In diffusion along the Σ7 (21-30)[0001] symmetric tilt grain boundary in hcp Ru by DFT (PBEsol) (remark: the same calculation in r2SCAN missed its lab check; may depend on the cell's width) → migration barrier of the pair of substitutional In and a vacancy on Ru sites (along [4-510]) 3.78 eV, migration barrier of the In interstitial or interstitialcy (along [4-510]) 4.45 eV